{"compound": "Al2 S1 Si1", "space_group": "I-42d, #122", "system": "conduction electrons", "method": "HSE06 with spin–orbit coupling", "S (900 K, doping 1e+18 cm⁻³) [uV/K]": -592, "S (900 K, doping 1e+19 cm⁻³) [uV/K]": -396, "S (900 K, doping 1e+20 cm⁻³) [uV/K]": -212, "S (900 K, doping 1e+21 cm⁻³) [uV/K]": -80}
{"compound": "Al4 Ta2 Zr1", "space_group": "I4/mmm, #139", "method": "r2SCAN meta-GGA", "electron–phonon coupling constant λ": 0.17, "percentage of the electron-phonon coupling constant λ from the three lowest branches [%]": 29, "T_c [K]": 0.00, "anisotropic superconducting transition temperature [K]": 0.00, "electronic specific heat coefficient γ including electron-phonon enhancement [mJ/(K² mol of formula units)]": 3.9, "density of states at the Fermi level for both spins [per eV per atom]": 0.20}